Calculated properties

OH,H-passivated AlN(10-10) (1 OH per outermost Al, 1 H per outermost N), recoil ejection of NH from the surface, 0.93 nm² cell, 0 K, one simulation of a 10.84 eV kick along the outward normal to the whole NH unit, which is anchored by 3 N-Al bonds and whose N sits 2.25 Å below the top atom by r²SCAN molecular dynamics → Δz(NH, t = 95.75 fs) 3.51 Å, Δz(NH, t = 124.25 fs) 4.02 Å, Δz(NH, t = 145.25 fs) 4.50 Å
amorphous gallium zinc oxide with an atomic Ga:Zn ratio of 5:1, O atom (neighbours Ga at 1.81 Å (which has 4 O), Ga at 1.85 Å (5 O), Zn at 1.95 Å (4 O); 3.09 Å from the defect) at an O vacancy holding one H (charge 0; as H on metal; the missing O was bonded to 2 Ga and 2 Zn; nearest metals Zn at 1.8 Å, Ga at 1.9 Å, Ga at 2.0 Å, Zn at 2.2 Å and Ga at 3.3 Å) by DFT (r2SCAN) (remark: not checked against measurements; a learned potential made the glass; it may ionize in a larger cell; this form is never the stable one in HSE06) → Fermi contact coupling A_iso of ¹⁷O -65.1 MHz, smallest-magnitude ¹⁷O A-tensor principal component -54.5 MHz, intermediate-magnitude principal value of the ¹⁷O hyperfine tensor -54.7 MHz, principal ¹⁷O HFCC (largest in magnitude) -86.1 MHz
CHOH adsorbed on the Ir(211) surface with 1.6 preadsorbed acetylacetonate ligands per nm², 1.82 nm² cell, acac: acetylacetonate by r²SCAN+rVV10//rev-vdW-DF2 (remark: the same calculation in rev-vdW-DF2 missed its lab check on clean surfaces; the layer has a lower arrangement that the search missed; the search may have missed a lower arrangement of the layer) → formation energy (gas-phase references: CH4, H2O, H2) 0.47 eV
(0001) surface of β-Si3N4 covered by 6.0 NH2 and 6.0 NH per nm², reaction N-ZrCl3* + NH3 + NH3 → N-ZrCl2(NH2)* + NH3·HCl (co-reactant's ligand exchange; following N-H* + ZrCl4 → N-ZrCl3* + HCl; the grafted Zr is bonded to one N and three NH2 of the surface), 1.50 nm² simulation cell by rev-vdW-DF2//r²SCAN+rVV10 (remark: r2SCAN+rVV10 missed its lab check on barriers) → E_a,fwd, largest local-minimum-to-saddle rise 0.63 eV, apparent activation energy (TS relative to the separated reactants) -0.24 eV, activation energy of the reverse step, largest rise from a minimum to a saddle 0.43 eV
clean Si(001)-(2×1) under +3.0% biaxial strain, neutral S atom on Si's site, 2.51 nm² simulation cell by RPBE//r²SCAN+rVV10 (remark: r2SCAN+rVV10 missed its lab check; a bare dimer is flat rather than buckled in some state; includes a rearrangement of the surface; on this stretched face a flat dimer may be lower; the dopant has lost some of that site's bonds; the reference's carrier lies at the surface, so it depends on that one's depth) → second-layer (first subsurface layer) segregation energy, referenced to the ninth layer, negative if favourable -1.27 eV, E_seg, 9th → 3rd layer, between dimer rows (negative if favorable) -0.21 eV, E(layer 4, under a dimer row) − E(layer 9) -1.88 eV
reaction Co(CH3N(CH2)CH2CH2N(CH3)CH3)Cl2* → CoCl2* + CH3N(CH2)CH2CH2N(CH3)CH3* on Co/Si-terminated CoSi2(110) by optB88-vdW//rev-vdW-DF2 (remark: the same calculation in rev-vdW-DF2 missed its lab check) → activation barrier relative to the adsorbed reactant 0.37 eV
m-hafnium dioxide, barium substitutional on hafnium next to a vacant oxygen site, charge -1, spin 1/2, on the O site with 3 Hf at a mean 2.08 Å, about C1 symmetry, nucleus: Hf with 6 O at 1.99 to 2.24 Å, 3.59 Å from the atom with the most spin by DD-PBE0 on HSE06 geometries → atomic spin population (Voronoi partitioning) 0.211 electrons
Ti2AlC (P63/mmc), F trapped at a vacancy of C by PBEsol on rescaled r²SCAN geometries (remark: not checked against measurements) → log10 of the vacancy-to-host-atom ratio at which half of the fluorine is trapped at 100 °C -18.8, log10 of the vacancy-to-host-atom ratio at which half of the fluorine is trapped at 400 °C -10.5, log10 of the vacancy-to-host-atom ratio at which half of the fluorine is trapped at 800 °C -6.6
on Mo(111), the step BH2OC(CH3)(CHC(CH3)(O))(a) → acac(a) + BH2(a), acac: acetylacetonate by optB88-vdW//rev-vdW-DF2 (remark: the same calculation in rev-vdW-DF2 missed its lab check; a lower, chelated state may have been missed) → activation barrier relative to the adsorbed reactant 0.24 eV
monoclinic ZrO2 (P21/c), F on O's site next to Ga on Zr's site, charge +1, spin 1/2, on the O site with 3 Zr at a mean 2.09 Å, about C1 symmetry, nucleus: O with 3 Zr at 2.04 to 2.19 Å, 2.8 Å from the atom with the most spin by PBEsol on HSE06 geometries (remark: a lower, rearranged state exists; the sign means little, as η is near 1) → e²qQ/h for ¹⁷O 0.88 MHz
rock-salt magnesium monoxide, platinum diffusing interstitially, path: the lowest for long-range travel, charge 0 by hybrid DFT (HSE06) (remark: not checked against measurements) → activation energy for migration 0.88 eV, migration volume ΔV_m = ∂E_m/∂P 0.2 Å³, dE_m/dε for in-plane biaxial strain, (001) plane (ε > 0 in tension, min. over orientations) -39 meV/%, highest slope of migration energy vs. tensile biaxial strain in the (001) plane among hop orientations 67 meV/%, minimum strain derivative of the migration barrier over orientations, uniaxial stress along [110] (tensile strain positive) -34 meV/%, max. dE_m/dε over orientations (uniaxial stress ∥ [110], tensile ε > 0) 66 meV/%
diamond-cubic Ge (Fd-3m), Bi on Ge's site next to Bi on Ge's site, in its lowest form at each charge by hybrid DFT (HSE06) (remark: the pair may not be bound) → ΔE_f (q = +2, E_F = E_VBM) at a hydrostatic volume change ΔV/V_0 = -1.5% 238 meV, ΔE_f (q = +2, E_F = E_VBM) at a hydrostatic volume change ΔV/V_0 = +1.5% -230 meV, formation energy shift for q = +2 at E_F = E_V under -2% in-plane biaxial strain on (001), energetically preferred orientation 611 meV, formation energy shift for q = +2 at E_F = E_V under +2% in-plane biaxial strain on (001), energetically preferred orientation -48 meV, change in defect formation energy at -1% strain under uniaxial stress along [110] for charge state +2, most favorable orientation, Fermi level at the VBM 229 meV, change in defect formation energy at +1% strain under uniaxial stress along [110] for charge state +2, most favorable orientation, Fermi level at the VBM -19 meV
interstitial H in amorphous In-Ga-Zn oxide (In:Ga:Zn = 1:3:2), mean over 3 sites with 1 In + 1 Zn around the hydroxyl's O, Fermi level at the conduction band minimum, against ½H2 by hybrid DFT (HSE06) (remark: a learned potential made the glass; not checked against measurements) → defect formation energy E^f[X^q] for q = +1 -0.53 eV
bare (010) surface of β-Ga2O3, etch step *GaF + HF(g) → *GaF-F + H (on 1 O), where F is shared with Ga (HF splitting its H-F bond; once the site has reacted with 1 HF), lateral cell size: 1.37 nm² by RPBE//r²SCAN+rVV10 (remark: not checked against measurements; a surface atom is also pulled from its site; the surface is metastable, as it has a lower form) → E_rxn (product minus isolated reactants) -0.93 eV
anatase titanium(IV) oxide, zinc substitutional on titanium, net spin moment: 2 μB for charge +2, 1 μB for charge +1 by DFT (r2SCAN) (remark: the same atoms are lower as another defect; one charge would lose its carrier to a band; the host itself traps this carrier about as well; this method missed its lab check) → transition level ε(+2/+1) measured from the VBM -0.03 eV, transition level ε(+2/+1) measured down from the CBM 2.56 eV
amorphous In-Ga-Zn-O (In:Ga:Zn = 3:2:1), O atom (neighbours Ga at 1.86 Å (which has 4 O), Ga at 1.88 Å (4 O), In at 2.07 Å (5 O)), pristine, quenched model 2, 1 eV broadening, energies calibrated against the measured ZnO peak by r²SCAN with a full core hole (remark: such values missed their lab check; a learned potential made the glass) → X-ray absorption onset E_onset at the O K edge (0.25 Mb criterion) 532.80 eV, centre of gravity of the oxygen K-edge X-ray absorption spectrum over 528–548 eV 538.61 eV, O K-edge XANES peak energy (peak 1 of 3) 534.7 eV, O K-edge absorption peak energy (2nd of 3 peaks) 537.2 eV, photon energy at the 3rd of 3 O K-edge absorption maxima 539.1 eV
zirconium(IV) carbide (No. 225), vacancy-mediated migration of yttrium, substitutional on the Zr site, paired with V_Zr by RPBE on r²SCAN geometries (remark: not checked against measurements) → impurity–vacancy binding energy (positive if attractive) 0.61 eV
ordered Ga0.875Al0.125As (No. 216), platinum substitutional on gallium, alloy with ordered site occupancy, 4a crystallographic site with 4 adjacent arsenic atoms, 2.46 Å away on average by DD-RSH-CAM → maximum stable charge state, q_max 1 e, lowest stable defect charge state -2 e
H-passivated Si(100)-(2×1), each dimer atom bonded to one H, reaction Si-H* + VOCl3 → Si-VOCl2* + HCl (ligand exchange on a hydrogen-ended surface), 1.18 nm² simulation cell by HSE06-D3(BJ)//r²SCAN+rVV10 with a ωB97M-V cluster correction (remark: not checked against measurements) → binding energy before reaction (negative if bound) -0.49 eV, energy of the separated products relative to the separated reactants 0.26 eV, reaction energy from separated reactants to adsorbed products, before desorption 0.58 eV
the reaction Al(C2H5)2I* → Al(C2H5)I* + C2H5* on Al/Cu-terminated θ-CuAl2(101) by r²SCAN+rVV10//rev-vdW-DF2 (remark: the same calculation in rev-vdW-DF2 missed its lab check; a bond is so stretched that an adsorbate may be little more than its pieces; the barrier may be far too high, as the path may not begin at the reactant's lowest pose; no saddle was found on the path) → proposed-path barrier height above the adsorbed initial state 0.57 eV
orthorhombic (Pca2_1) Hf0.5Zr0.5O2(001) ferroelectric capacitor with W(110) electrodes at zero bias, 8 cation monolayers of ordered alloy strained +2% biaxially, misfit taken up by straining the bcc W, atomically abrupt interfaces, no domain walls, polarization referred to the cubic fluorite structure by LDA on r²SCAN+rVV10 geometries (remark: the same calculation in HSE06 missed its lab check) → electron Schottky barrier height with polarization pointing toward the interface 1.72 eV
dysprosium(III) oxide (No. 206), rhenium substitutional on dysprosium, site 8a, first coordination shell 6 × O, average site–O distance 2.28 Å by DFT (r2SCAN) → QTAIM charge of the Re atom with the defect in the +4 charge state 3.09 e, QTAIM charge of the Re atom with the defect in the +3 charge state 2.82 e, QTAIM charge of the Re atom with the defect in the +2 charge state 2.54 e, QTAIM charge of the Re atom with the defect in the +1 charge state 2.20 e, QTAIM charge of the Re atom with the defect in the 0 charge state 1.74 e, QTAIM charge of the Re atom with the defect in the -1 charge state 1.26 e
amorphous InGaZnO4 with a surface OH density of 6.9 nm⁻², band of the O-H stretch of hydrogen-bonded OH bonded to two Zn (one mode per cell) at the reacting site after the step O-HfCl3* + H2O → O-HfCl2(OH)* + HCl (earlier: HfCl4 binds at O-H and loses Cl as HCl), slab model with a cell area of 1.2 nm² by r²SCAN+rVV10 (remark: not checked against measurements; one small patch, and a learned potential made the glass; other bonds also changed, which the equation doesn't show; the product may have lower forms) → I_IR per cell (E ⊥ surface) 28 km/mol
polar orthorhombic (Pca21) Hf0.5Zr0.5O2 with La on 9.38% of the cation sites and V on 9.38% of the cation sites, stress-free, one quasi-random Hf13Zr13La3V3O64 cell, single domain, axis 1 the long one and 3 along the polarization as counted from fluorite by r²SCAN+rVV10 (remark: not checked against measurements; the polar phase is strongly distorted; functionals disagree widely) → piezoelectric modulus e33 -2.05 C m⁻²
ordered Mg0.125Zn0.875Se (No. 216), barium substitutional on magnesium, chemically ordered alloy by DFT (r2SCAN) → number of unpaired spins in charge state +1 1, number of unpaired spins in charge state 0 0.0
(11-20) facet of α-AlF3, reaction Al* + 3 F* + HBr(g) → Al vacancy + AlF2Br(g) + HF(g) at a top Al atom (originally bonded to 5 F), in-plane supercell area: 1.39 nm2 by r²SCAN+rVV10 (remark: this method missed its lab check on which materials etch) → ΔE_rxn per atom removed (overall reaction) 4.50 eV
polar orthorhombic (Pca21) Hf0.5Zr0.5O2 with Pr on 12.5% of the cation sites and compensating vacancies on 3.12% of the O sites, zero pressure, one Hf14Zr14Pr4O62 SQS by r²SCAN+rVV10 (remark: not checked against measurements) → cell length a 5.290 Å, unit-cell parameter b 5.103 Å, c-axis length 5.158 Å
YF3 (010) with one YF3 unit added, reaction Y(acac)2* + F* + Sn(acac)2(g) → Y(acac)3* + SnF(acac)(g) at the added Y atom (originally bonded to 6 F), in-plane supercell area: 1.66 nm2 by RPBE//r²SCAN+rVV10 (remark: not checked against measurements) → ΔE_rxn for the ligand-uptake step 0.48 eV
O vacancy with added Cl near the interface of HfO2/SiO2 on Si(001), a-SiO2 region, 0.1 Å from interface 1 (top face of Si(001) facing SiO2) by TASK (remark: one site in one model; one charge is only metastable; the passivant doesn't stay bonded at the defect; its rebonding leaves an atom further out short of a bond; the same calculation in HSE06 missed its lab check) → thermodynamic transition level ε(+1/0) relative to the Si valence band maximum -0.46 eV
hydroxyl-terminated α-Al2O3(0001) with 15.3 bridging OH groups per nm², etch step *Al + *OH + HF(g) + H2O(g) → *Al-F + H2O(g) + H2O(g) (HF turning OH into H2O, with H2O as the proton's relay), in-plane supercell area: 1.37 nm2 by r²SCAN+rVV10 (remark: not checked against measurements; a better way to the gas may need less; a lower path may exist; a surface atom is also pulled from its site) → overall activation barrier including product desorption (maximum energy increase from any state to a subsequent one) 3.30 eV
amorphous In-Ga-Zn-O (In:Ga:Zn = 2:3:1), Ga atom (with a share of the trapped electrons; neighbours O at 1.91, 1.93 and 1.98 Å; nearest metal Zn at 2.46 Å; 1.99 Å from the defect) at an O vacancy holding one H (charge -1; as H on metal; the missing O was bonded to 1 In, 2 Ga and 1 Zn; nearest metals Zn at 1.6 Å, Ga at 2.0 Å, Ga at 2.1 Å, In at 2.5 Å and Ga at 2.9 Å) by DFT (r2SCAN) (remark: a learned potential made the glass; it may ionize in a larger cell; metals trap two of the electrons, and in HSE06 such forms are almost never as stable as charge +1) → change in atomic-sphere s occupancy Δn_s (same atom, with the defect minus without) 0.20
amorphous In-Ga-Zn-O (In:Ga:Zn = 5:1:3), O atom (bonded to 2 In and 2 Zn; to 3 In and 1 Zn without the defect; 3.35 Å from the defect) at an O vacancy with one H 3.7 Å away (charge +1; as H on metal; the missing O was bonded to 3 In and 1 Zn; the metals nearest to the vacant site are Zn at 1.6 Å, In at 2.1 Å, In at 2.6 Å, Zn at 3.0 Å and In at 3.0 Å) by LAK on r²SCAN geometries (remark: such values missed their lab check; a learned potential made the glass) → ¹⁷O NMR quadrupolar coupling parameter C_Q 4.34 MHz